Simulation summary

CrZrN2 (P4/mmm), (110) surface, 6.6 Å film; PBEsol; work function 3.0 eV
Ni2GeSi (Pmn21), (100) surface, 5.1 Å thick; PBE; work function 4.5 eV
B2 CoAl (Pm-3m), (110) surface, 10.0 Å film; PBE; work function 4.9 eV
TaSi2, thin (0001)-oriented layer, thickness of about 9 Å, with substitution of the outermost Si by Sn; PBEsol; work function 4.2 eV
TaWSi4 (Cmmm), (010) surface, 11.9 Å thick; PBE; work function 4.3 eV
Ti2CrN3 (I4/mmm), (110) surface, 8.4 Å film; PBE; work function 3.4 eV
InS, neutral vacant In site (VIn) in a sheet, periodic cell with 36 atoms; PBE; work function 6.0 eV
Al2AsSb (Cm), (010) surface, 13.2 Å thick; LDA; work function 4.3 eV